Calculated properties

Si6Ge5C (P1)
functional: PBEsol
formation energy: 0.12 eV/atom

TaNbC (P3m1)
functional: PBEsol
elastic modulus C33: 484.4 GPa
elastic modulus C44: 103.7 GPa

Mg4HfN4 (P-43m)
functional: HSE06@PBE
calculated widest band gap in the vicinity of the Fermi level: 3.561 eV
calculated highest occupied to lowest unoccupied eigenvalue gap: 3.561 eV

SnGe2O6 (C2)
functional: MACE-MPA-0 (machine-learned potential)
B0: 26 GPa

trimanganese silicide (Mn3Si) (Fm-3m), (1 1 0) face, 6.0 Å slab
functional: PBE
average DOS within approximately ±0.2 eV of the Fermi level: 1.187 states/eV per atom
spin polarization ratio near the Fermi energy: 9.30 %
max. atomic spin moment ms: 2.135 μB

Ti2NbAl9 (C2/m), Sn substitutional on Al (site 1 of 4), sublattice concentration 1/18
functional: optB88-vdW
average DOS within approximately ±0.4 eV of the Fermi level: 0.330 states/eV per atom

AuInSe2 (R3m), atomically thin sheet, layer count 1
functional: PBE+D3
calculated energy gap: 0.00 eV

4H-zinc sulfide (P63mc), Cl substitutional on S (site 2 of 2), 6.25% Cl doping, +2.4% biaxial strain in the (0001) plane
functional: PBE
lattice parameter along the a axis: 3.941 Å
length of lattice vector c: 12.55 Å
average distance from the dopant site to its 4 nearest neighbors: 2.608 Å
ΔV/V (per-atom volumes): 1.035 %

B2 YAu (Pm-3m)
functional: LDA
average DOS within approximately ±0.2 eV of the Fermi level: 0.611 states/eV per atom
mean magnitude of the group velocity on the Fermi surface: 6.017 10⁵ m/s

HfTiN (1 0 0) surface (Cmmm), 10.4 Å slab
functional: revPBE
vacuum work function: 2.86 eV

Pb4SnSe4Te (R3m), (11-20) surface, 4.3 Å film
functional: MACE-MPA-0 (machine-learned potential)
surface energy per unit area: 0.16 J/m²

Mg2SiO4 (Fd-3m), neutral Mg vacancy, 28-atom cell
functional: r2SCAN
mean radial displacement of the defect's first coordination shell (positive outward): 0.094 Å
largest host-atom relaxation distance: 0.124 Å

SD-Li2PNO2, C substitutional on N, C doping level: 25%
functional: r2SCAN
net magnetic moment of the simulation cell (spin only): 1 μB
max. atomic spin moment ms: 0.373 μB

Li2AgAl (F-43m), Pb substitutional on Al, sublattice concentration 1/8
functional: PBEsol
average DOS within approximately ±0.4 eV of the Fermi level: 0.324 states/eV per atom

Tl2VCS (11-20) surface (P-6m2), 6.9 Å slab
functional: LDA
net magnetization: 0.18 μ_B/atom

NiAlF5 (C2/m)
functional: HSEsol
calculated highest occupied to lowest unoccupied eigenvalue gap: 5.681 eV
max. atomic spin moment ms: 1.817 μB

ZrTiPt2Si2 (Pmn21)
functional: PBEsol
formation energy: -1.15 eV/atom

Co3InSnS2 (R-3m), Sb substitutional on Sn, sublattice concentration 1/4
functional: PBE
lattice parameter along the a axis: 5.307 Å
length of lattice vector c: 13.60 Å
average distance from the dopant site to its 6 nearest neighbors: 2.637 Å
ΔV/V (per-atom volumes): -0.187 %

ScCu2GaO4 (P-3m1), (11-20) surface, 4.6 Å film
functional: r2SCAN
surface energy per unit area: 1.20 J/m²

Te2GeO6 (P21/c), (010) surface, 13.8 Å film
functional: PBEsol
surface energy per unit area: 0.80 J/m²

Mg2SnGeO6 (R3), neutral O vacancy (site 2 of 2), supercell of 40 atoms
functional: PBE
mean radial displacement of the defect's first coordination shell (positive outward): 0.037 Å
largest host-atom relaxation distance: 0.180 Å

HgZnSSe (11-20) surface (R3m), 6.1 Å slab
functional: HSE06@PBE
IP: 6.28 eV

Sb4Te5Se (Pm)
functional: PBE+D3(BJ)
lattice parameter along the a axis: 7.335 Å
cell length b: 4.236 Å
length of lattice vector c: 10.14 Å
β angle of the conventional unit cell: 103.9 °

CoNiSi2 (Pmn21)
functional: LDA
average DOS within approximately ±0.2 eV of the Fermi level: 0.322 states/eV per atom